transition-state theory on rev-vdW-DF2//r2SCAN+rVV10 gives the reaction HfCp2Me2 → Hf(C5H5)2Me* + Me* (HfCp2Me2 = bis(cyclopentadienyl)dimethylhafnium) at a full inhibitor layer of pyridine (bound by pyridine → C5H4N* + ½ H2; 4.7 per nm²), less one molecule per cell, on Cu(111) (clean surface) (1.48 nm² supercell, gas pressure 10 Pa) (remark: not checked against measurements; from a constrained structure, not a true saddle; its electronic state is in doubt; with estimated vibrations) a Arrhenius activation energy of the reaction from the adsorbed state (250 °C) of 1.78 eV, a log10 of the rate constant of the reaction from the adsorbed state in s⁻¹ (250 °C) of -5.1, a log10 of the reverse rate constant in s⁻¹ (250 °C) of 4.4 and a log10 of the forward rate per site in s⁻¹, ignoring the reverse reaction (250 °C) of -14.2.